Task: estimate the HSE06 result for SrFeOSe (Pnma).
Answer: theoretical E_g (direct) 2.84 eV

Task: estimate the r2SCAN shifted to the HSE06 gap + spin-orbit coupling result for PbPtPuO6 (P-31c).
Answer: direct-transition absorption onset at α = 1 × 10⁴ cm⁻¹ 2.83 eV, theoretical absorption edge offset above E_g 0.04 eV, direct-transition absorption onset at α = 10 × 10⁴ cm⁻¹ 3.52 eV, 589 nm absorption coefficient due to k-conserving transitions 0.00 per μm and maximum theoretical PV efficiency for a 0.5-micrometer-thick absorber (direct absorption only) 5.6 %

Q: What does r2SCAN give for MgAu2Zn (P4/mmm) (remark: metallic, and in good metals electrons carry most of the heat)?
A: The carrier thermal conductivity at 300 K according to the Wiedemann–Franz law is 91 W/(m K), the ratio of bulk modulus to shear modulus is 4.00, the longitudinal sound velocity is 3.47 km s⁻¹, the shear wave velocity is 1.50 km s⁻¹, the average sound velocity is 1.70 km s⁻¹, the θ_D is 199 K and the minimum phonon thermal conductivity is 0.56 W/(m K).

Q: What does r2SCAN give for Ti4CuGa5 (P4/m)?
A: The ⟨q_Bader⟩(Ti) is 1.04 e, the ⟨q_Bader⟩(Cu) is -0.42 e and the ⟨q_Bader⟩(Ga) is -0.75 e.

Task: estimate the r2SCAN+U result for Rb2LiCeI6 (Fm-3m).
Answer: conduction-band effective mass 29.00 m_0

Q: What does r2SCAN+U give for MgMn2O4 (I41/a)?
A: The mean Mn spin moment together with the spin it induces in its surroundings is 4 μ_B.

Q: What does r2SCAN give for Mg2Cu6Al5 (Pm-3)?
A: The ⟨q_Bader⟩(Mg) is 1.60 e, the ⟨q_Bader⟩(Cu) is -1.55 e and the ⟨q_Bader⟩(Al) is 1.22 e.

Q: What does r2SCAN+rVV10 give for BeSb2F12 (P1)?
A: The effective mass of holes in a direction inclined at 13° to [1−10] is 11 m_0 and the effective mass of holes in a direction inclined at 12° to [110] is 16 m_0.

Q: What does r2SCAN+rVV10 give for Na4P2Se6 (C2/m)?
A: The nearest-neighbour P–Se distance is 2.18 Å and the nearest-neighbour Na–Se distance is 2.95 Å.

Q: What does r2SCAN give for ZrCu3Ga (P21/m)?
A: The N(E_F) is 0.48 per eV per atom.

Task: estimate the r2SCAN+rVV10 result for PaHSeCl (R3m).
Answer: optical reflectivity R at 450 nm 27 %, optical reflectivity R at 550 nm 22 %, optical reflectivity R at 633 nm 19 % and optical reflectivity R at 650 nm 18 %

Q: What does r2SCAN give for YbCo3 (R-3m)?
A: The ⟨q_Bader⟩(Yb) is 1.29 e and the ⟨q_Bader⟩(Co) is -0.43 e.

Q: What does r2SCAN give for LaMg5Ge2 (Immm)?
A: The σ_abs/V for a small spherical nanoparticle in water at λ = 400–700 nm is 14 μm²/μm³ and the σ_abs/V for a small spherical nanoparticle in water at λ = 700–1350 nm is 4.5 μm²/μm³.

Task: estimate the r2SCAN result for Hf2ZrIr (Cmcm).
Answer: nearest-neighbour Hf–Ir distance 2.65 Å and nearest-neighbour Zr–Ir distance 2.90 Å

Q: What does r2SCAN give for CoSi2 (Cmce)?
A: The lightness in the CIE L*a*b* color space is 66, the CIELAB a* is 3, the CIELAB yellow-blue coordinate b* is -2 and the CIELAB chroma C* is 3.

Q: What does r2SCAN give for AgPtF5 (C2/c)?
A: The effective mass of conduction electrons along a direction inclined 9° to the reciprocal lattice vector a* is 1.0 m_0, the effective electron mass in the b direction is 20 m_0 and the effective mass of electrons at an angle of 9° to the crystallographic c axis is 46 m_0.

Q: What does r2SCAN give for Rh5Cu2GaB2 (P4/mbm)?
A: The resistivity × MFP, worst axis is 24.0 ×10⁻¹⁶ Ω m².

Task: estimate the r2SCAN+rVV10 result for CaSn2Bi (P4/mmm).
Answer: ⟨q_Bader⟩(Ca) 1.35 e, ⟨q_Bader⟩(Sn) -0.35 e and ⟨q_Bader⟩(Bi) -0.64 e

Task: estimate the r2SCAN result for Sc2ZrAl2 (Cmcm).
Answer: G-modulus 51.8 GPa, Young's modulus (Y) 129 GPa, transverse contraction ratio 0.25, theoretical density 3.86 g cm⁻³, bulk modulus 85.1 GPa and universal anisotropy 1.7

Q: What does r2SCAN give for Mn2AlC (P63/mmc)?
A: The imaginary part of the dielectric constant due to interband transitions at 3 eV is 16 and the imaginary part of the dielectric constant due to interband transitions at 5 eV is 13.

Task: estimate the r2SCAN+U result for Na2PbCoO4 (I-4).
Answer: E_above_hull 145 meV/atom, theoretical density 5.44 g cm⁻³ and ΔH_f (incl. SOC) -1.350 eV per atom

Task: estimate the r2SCAN result for Ti2PtAl (Immm).
Answer: avg. Im ε_inter for λ from 800 to 2500 nm 30

Task: estimate the r2SCAN result for UNp4S10 (I4/m).
Answer: magnetic moment on the uranium atom 1.83 μ_B and magnetic moment on the neptunium atom 3.00 μ_B

Task: estimate the r2SCAN+U result for Mn5SnO8 (I-4m2).
Answer: magnetic moment 0.00 μB per atom